DFT results

According to r²SCAN+rVV10, a-Si30.8Al11.4O15.6N42.2 (remark: a learned potential made the glass) has a harmonic specific heat at 500 K of 0.970 kJ/(kg K) and a harmonic specific heat at 600 K of 1.04 kJ/(kg K).
According to r²SCAN+rVV10, a-BN:H (64 at.% B, 7 at.% N and 29 at.% H, 2.025 g/cc) (remark: a learned potential made the glass) has a harmonic specific heat at 500 K of 1.90 kJ/(kg K) and a harmonic specific heat at 600 K of 2.11 kJ/(kg K).
According to r2SCAN meta-GGA, amorphous Fe83B17 (remark: a learned potential made the glass) has a harmonic specific heat at 500 K of 0.490 kJ/(kg K) and a harmonic specific heat at 600 K of 0.498 kJ/(kg K).
According to r²SCAN+rVV10, amorphous gallium-germanium-selenium (5 at.% Ga, 20 at.% Ge and 75 at.% Se) (remark: a learned potential made the glass) has a harmonic specific heat at 100 K of 0.219 kJ/(kg K), a harmonic specific heat at 150 K of 0.264 kJ/(kg K), a harmonic specific heat at 200 K of 0.286 kJ/(kg K), a harmonic specific heat at 250 K of 0.298 kJ/(kg K), a harmonic specific heat at 300 K of 0.305 kJ/(kg K) and a harmonic specific heat at 400 K of 0.313 kJ/(kg K).
According to r2SCAN meta-GGA, iron-nickel-boron amorphous alloy (83 at.% Fe, 7 at.% Ni and 10 at.% B) (remark: a learned potential made the glass) has a harmonic specific heat at 100 K of 0.239 kJ/(kg K), a harmonic specific heat at 150 K of 0.331 kJ/(kg K), a harmonic specific heat at 200 K of 0.383 kJ/(kg K), a harmonic specific heat at 250 K of 0.413 kJ/(kg K), a harmonic specific heat at 300 K of 0.432 kJ/(kg K) and a harmonic specific heat at 400 K of 0.453 kJ/(kg K).
At the r²SCAN+rVV10 level, amorphous Ge33Te40Se27 (remark: a learned potential made the glass) shows a harmonic specific heat at 500 K of 0.255 kJ/(kg K) and a harmonic specific heat at 600 K of 0.256 kJ/(kg K).
According to r²SCAN+rVV10, a-Hf22.9Lu6.2Ta3.1La2.1O65.8 (remark: a learned potential made the glass) has a harmonic specific heat at 100 K of 0.120 kJ/(kg K), a harmonic specific heat at 150 K of 0.174 kJ/(kg K), a harmonic specific heat at 200 K of 0.217 kJ/(kg K), a harmonic specific heat at 250 K of 0.248 kJ/(kg K), a harmonic specific heat at 300 K of 0.271 kJ/(kg K) and a harmonic specific heat at 400 K of 0.301 kJ/(kg K).
At the r²SCAN+rVV10 level, a-Hf16.6Al15.8Si8.1O32.8N26.8 (remark: a learned potential made the glass) shows a harmonic specific heat at 500 K of 0.466 kJ/(kg K) and a harmonic specific heat at 600 K of 0.489 kJ/(kg K).
At the r2SCAN meta-GGA level, tungsten-zirconium-boron amorphous alloy (60 at.% W, 24 at.% Zr and 16 at.% B) (remark: a learned potential made the glass) shows a harmonic specific heat at 500 K of 0.178 kJ/(kg K) and a harmonic specific heat at 600 K of 0.181 kJ/(kg K).
At the r²SCAN+rVV10 level, a-Al32.9La9.8O43.5N13.7 (remark: a learned potential made the glass) shows a harmonic specific heat at 100 K of 0.192 kJ/(kg K), a harmonic specific heat at 150 K of 0.307 kJ/(kg K), a harmonic specific heat at 200 K of 0.404 kJ/(kg K), a harmonic specific heat at 250 K of 0.482 kJ/(kg K), a harmonic specific heat at 300 K of 0.544 kJ/(kg K) and a harmonic specific heat at 400 K of 0.627 kJ/(kg K).
According to r²SCAN+rVV10, amorphous antimony-sulfur (24 at.% Sb and 76 at.% S) (remark: a learned potential made the glass) has a harmonic specific heat at 100 K of 0.270 kJ/(kg K), a harmonic specific heat at 150 K of 0.339 kJ/(kg K), a harmonic specific heat at 200 K of 0.381 kJ/(kg K), a harmonic specific heat at 250 K of 0.406 kJ/(kg K), a harmonic specific heat at 300 K of 0.421 kJ/(kg K) and a harmonic specific heat at 400 K of 0.439 kJ/(kg K).
At the r²SCAN+rVV10 level, amorphous Ge31Te69 (remark: a learned potential made the glass) shows a harmonic specific heat at 100 K of 0.179 kJ/(kg K), a harmonic specific heat at 150 K of 0.201 kJ/(kg K), a harmonic specific heat at 200 K of 0.211 kJ/(kg K), a harmonic specific heat at 250 K of 0.216 kJ/(kg K), a harmonic specific heat at 300 K of 0.219 kJ/(kg K) and a harmonic specific heat at 400 K of 0.222 kJ/(kg K).